First-principles data

Nb$_{3}$Cr(110) slab [#225], thickness t = 4.5 Å; DFT-LDA (remark: doubtful: it includes the strain energy of another functional's geometry); surface energy σ: 2.48 J m-2
Mg$_{4}$CuO$_{5}$(110) slab [#139], thickness t = 8.4 Å; HSE06 hybrid DFT (remark: doubtful); EA: 3.25 eV
Zr2Ta2Rh [I4/mmm], (101) surface, 9.7 Å film; r2SCAN+D3(BJ) (remark: doubtful: it includes the strain energy of another functional's geometry); surface energy σ: 2.70 J m-2
CaAs$_{2}$(001) slab [#62], thickness t = 10.4 Å; HSE06 hybrid DFT; work function: 3.46 eV
ZrMn$_{2}$V [#123]; GGA-PBEsol; mean atomic volume: 13.5 Å³/atom
Heusler Co$_{2}$MnGa; rev-vdW-DF2; D(E) averaged from about 0.4 eV below to about 0.4 eV above E$_{F}$: 0.705 states/eV per atom; spin polarization ratio near the Fermi energy: 61.85 %; maximum spin magnetic moment on a single atom: 2.630 μB; vs experiment: ordered moment = 3 μB (L21, for Mn)
Zr$_{3}$Ti$_{4}$N$_{7}$ [#166], point defect C$_{N}$ (site 4 of 4), C doping level: 4.76%; HSE06 hybrid DFT; D(E) averaged from about 0.4 eV below to about 0.4 eV above E$_{F}$: 0.300 states/eV per atom
Ca$_{3}$MgC$_{6}$ [#6]; r2SCAN meta-GGA; calculated bandgap: 1.38 eV
Ga2SSe2 [Cc], neutral Se vacancy (site 1 of 2), 30-atom cell, from the pure elements; r2SCAN+rVV10 (remark: doubtful: it includes the strain energy of another functional's geometry); E$_{f}$: 3.03 eV
TaMoAs$_{4}$ [#8], point defect Zr$_{Ta}$, on 1 of 6 sublattice sites; GGA-PBEsol; ΔE$_{sub}$: -0.92 eV
Ba$_{8}$Ir$_{4}$AlGa$_{3}$ [#160]; GGA-PBEsol; transverse sound velocity v$_{t}$ of the polycrystalline aggregate: 0.855 km s⁻¹; Debye temperature Θ$_{D}$ from the average sound velocity: 87.62 K
IrAlF$_{6}$ [#148], point defect Va$_{Al}^{0}$, simulation box of 32 atoms; HSE06 hybrid DFT; average outward movement of the atoms coordinating the defect site: 0.234 Å; largest host-atom relaxation distance: 0.241 Å
Ti$_{5}$RhSb$_{2}$(101) slab [#140], thickness t = 6.9 Å; PET-MAD-S 1.6 (machine-learned potential); surface energy σ: 1.72 J m-2
PuOsB4 [Cmmm]; HSE12s (remark: not the ground state); D(E) averaged from about 0.4 eV below to about 0.4 eV above E$_{F}$: 0.100 states/eV per atom; spin polarization ratio near the Fermi energy: 6.02 %; maximum spin magnetic moment on a single atom: 4.471 μB
YTaN$_{2}$O [#26]; r2SCAN meta-GGA; lattice parameter along the a axis: 7.862 Å; lattice parameter b: 5.502 Å; unit cell dimension c: 5.695 Å
W$_{2}$Fe$_{3}$Si(10$\bar{1}$0) slab [#194], thickness t = 8.1 Å; r2SCAN meta-GGA; D(E) averaged from about 0.2 eV below to about 0.2 eV above E$_{F}$: 0.656 states/eV per atom; spin polarization ratio near the Fermi energy: -31.76 %; maximum spin magnetic moment on a single atom: 3.135 μB